formula	symmetry	system	theory	remark	surface energy [J m⁻²]
BiInO<sub>3</sub>(001) surface	Cmc2<sub>1</sub>, #36	-	r²SCAN	-	0.70
Hf6WSb2	P-62m	(11-20) surface	r²SCAN	-	1.56
LaMn<sub>2</sub>N<sub>2</sub>(20-21) surface	P-3m1, #164	-	r²SCAN	-	1.34
Li<sub>6</sub>Tc<sub>3</sub>N<sub>6</sub>HF<sub>2</sub>(0001) surface	P6<sub>3</sub>/mcm, #193	another cut	r²SCAN	perhaps lowered by a distortion	0.11
CuNb2Br2F12	P-1	(001) surface	r²SCAN+rVV10	-	0.08
NaCaNi<sub>2</sub>Ti<sub>8</sub>N<sub>12</sub>(711) surface	C2/m, #12	-	r²SCAN	-	1.05
YCuS2	P21/c	(011) surface	r²SCAN	-	0.63
Nb<sub>6</sub>BiSb(110) surface	F4<sub>1</sub>32, #210	-	r²SCAN	-	1.96
Ti2Mn3Al	P63/mmc	(10-13) surface, no spin	PBEsol	-	2.79
Fr<sub>4</sub>Sr<sub>3</sub>CaBi<sub>4</sub>(103) surface	P4/nmm, #129	-	r²SCAN+rVV10	-	0.40
FeMoF<sub>6</sub>(2-1-16) surface	R-3, #148	-	r²SCAN+U	-	0.73
HgZn<sub>3</sub>S<sub>4</sub>(010) surface	Pmn2<sub>1</sub>, #31	-	r²SCAN	-	0.38
NaSrBiO4	P4122	(100) surface	r²SCAN	may be polar	0.67
BeCr<sub>2</sub>O<sub>4</sub>(111) surface	Fd-3m, #227	-	r²SCAN	may be polar	2.15
Sn(PO4)Cl	C2/c	(11-2) surface	r²SCAN	-	0.75
WC-type MoN(10-10) surface	-	-	r²SCAN	-	1.72
Zr4O	Cmce	(131) surface	r²SCAN	-	1.94
Ca<sub>2</sub>BN<sub>2</sub>H(210) surface	Pnma, #62	-	r²SCAN	-	0.64
NdTh<sub>2</sub>Sb<sub>3</sub>Te(22-1) surface	Cc, #9	-	r²SCAN+rVV10	-	1.01
NaSbO3	Fd-3m	(210) surface	r²SCAN	may be polar	1.43
Y6Fe3Ni	Cm	(20-1) surface	r²SCAN	-	0.96
BeWN<sub>2</sub>(10-13) surface	P6<sub>3</sub>mc, #186	-	r²SCAN	may be polar	2.94
Cs<sub>3</sub>BaInSn<sub>3</sub>(011) surface	C2/c, #15	-	r²SCAN	-	0.19
Na<sub>2</sub>Mg<sub>3</sub>Pb<sub>2</sub>(110) surface	P-42c, #112	-	r²SCAN	-	0.44